We ran DD-r2SCAN on the (Cr_i–Au_Si) defect complex in diamond cubic elemental silicon (net magnetization 2 μB (q = +1), 3 μB (q = 0)) (remark: may be a broken-symmetry spin state; such values missed their lab check) and found that its vertical emission energy for recombination of a conduction band electron with the defect in charge state +1 is 0.82 eV, its optical ionization energy (vertical) for electron detrapping from charge 0 is 0.97 eV, its E_em for hole capture at q = 0 (vertical, if radiative) is 0.18 eV and its vertical excitation energy from the VBM to the defect level, initial charge state +1 is 0.33 eV.
We ran HISS on the (V_In–Ga_Zn) defect complex in indium gallium zinc oxide in P2/m, No. 10 (cation-ordered structure, In site coordinated by 6 O, average distance 2.19 Å, total magnetic moment 2 μB for q = +2 and 1 μB for q = +1) (remark: the same atoms are lower as another defect; such values missed their lab check) and found that its vertical emission energy for recombination of a conduction band electron with the defect in charge state +2 is 1.50 eV and its vertical excitation energy from the VBM to the defect level, initial charge state +2 is 2.54 eV.
When the (Cu_i–C_O) defect complex in α-quartz silicon(IV) oxide in P3_221, No. 154 (net magnetization 1 μB (q = 0), 0 μB (q = -1), metastable geometry for q = -1) is calculated with r2SCAN meta-GGA (remark: such energies were too low in their lab check), the vertical emission energy for recombination of a conduction band electron with the defect in charge state 0 is 0.89 eV, the optical ionization energy (vertical) for electron detrapping from charge -1 is 2.88 eV, the E_em for hole capture at q = -1 (vertical, if radiative) is 3.73 eV and the vertical excitation energy from the VBM to the defect level, initial charge state 0 is 5.72 eV.
When Ge on Ga's site next to Li on Ga's site in wurtzite GaN in P63mc (net spin 2 μB at charge +1 and 1 μB at charge 0) is calculated with r2SCAN meta-GGA (remark: one charge would lose its carrier to a band; such energies were too low in their lab check), the vertical emission energy for recombination of a conduction band electron with the defect in charge state +1 is 2.15 eV and the vertical excitation energy from the VBM to the defect level, initial charge state +1 is 0.21 eV.
We ran r2SCAN meta-GGA on the (La_Hf–C_O) defect complex in baddeleyite-type hafnium(IV) oxide (3-fold Hf-coordinated O site, mean distance 2.08 Å, total magnetic moment 0 μB for q = +3 and 1 μB for q = +2) (remark: it has rearranged away from the named sites; the host also self-traps holes; such energies were too low in their lab check) and found that its E_em for hole capture at q = +2 (vertical, if radiative) is 0.77 eV and its vertical excitation energy from the VBM to the defect level, initial charge state +3 is 3.43 eV.
We ran HISS on the (H_i–V_O) defect complex in ordered Hf0.5Zr0.5O2 in Pc, No. 7 (O position, neighbour shell 2 Hf + 1 Zr averaging 2.11 Å, spin moment 1 μB at q = +2, 0 μB at q = +1, metastable at q = +1) (remark: one charge is never the lowest (negative U); the pair isn't bound at some charges; the host also self-traps holes; such values missed their lab check) and found that its E_em for hole capture at q = +1 (vertical, if radiative) is 3.71 eV and its vertical excitation energy from the VBM to the defect level, initial charge state +2 is 5.70 eV.
When the Au_Ti defect in rutile (titanium(IV) oxide) (total magnetization 1 μB (charge 0) and 0 μB (charge -1), defect in a metastable atomic configuration at charges 0 and -1) is calculated with HISS (remark: one charge is never the lowest (negative U); depends on the cell's size; a lower state was found; such values missed their lab check), the vertical emission energy for recombination of a conduction band electron with the defect in charge state 0 is 1.04 eV and the optical ionization energy (vertical) for electron detrapping from charge -1 is 3.04 eV.
We ran HSE06 hybrid DFT on Pt on Zn's site in wurtzite ZnO in P63mc (net spin 2 μB at charge +2 and 1 μB at charge +1) (remark: the spin is unsure; such energies were too low in their lab check) and found that its vertical emission energy for recombination of a conduction band electron with the defect in charge state +2 is 0.77 eV and its vertical excitation energy from the VBM to the defect level, initial charge state +2 is 1.77 eV.
We ran HSE06 hybrid DFT on N on O's site in bixbyite In2O3 in Ia-3 (net spin 1 μB at charge 0 and 0 μB at charge -1) (remark: the host also self-traps holes; such energies were too low in their lab check) and found that its E_em for hole capture at q = -1 (vertical, if radiative) is 1.00 eV.
When the (V_Ga–Be_Ga) defect complex in zinc-blende gallium monoarsenide (net magnetization 3 μB (q = -1), 2 μB (q = -2), metastable geometry for q = -1) is calculated with HISS (remark: the spin is unsure; the pair isn't bound at some charges; such values missed their lab check), the vertical emission energy for recombination of a conduction band electron with the defect in charge state -1 is 0.91 eV, the optical ionization energy (vertical) for electron detrapping from charge -2 is 1.39 eV, the E_em for hole capture at q = -2 (vertical, if radiative) is 0.33 eV and the vertical excitation energy from the VBM to the defect level, initial charge state -1 is 0.81 eV.
When the (V_Al–Ca_Al) defect complex in 2H-aluminium nitride (net magnetization 2 μB (q = +2), 1 μB (q = +1)) is calculated with r2SCAN meta-GGA (remark: the same atoms are lower as another defect; such energies were too low in their lab check), the vertical emission energy for recombination of a conduction band electron with the defect in charge state +2 is 4.22 eV and the vertical excitation energy from the VBM to the defect level, initial charge state +2 is 0.69 eV.
We ran DD-r2SCAN on the V_Be defect in wurtzite beryllium monoxide in P6_3mc, No. 186 (net magnetization 3 μB (q = +1), 2 μB (q = 0)) (remark: such values missed their lab check) and found that its vertical emission energy for recombination of a conduction band electron with the defect in charge state +1 is 8.06 eV, its optical ionization energy (vertical) for electron detrapping from charge 0 is 10.70 eV, its E_em for hole capture at q = 0 (vertical, if radiative) is 1.01 eV and its vertical excitation energy from the VBM to the defect level, initial charge state +1 is 3.65 eV.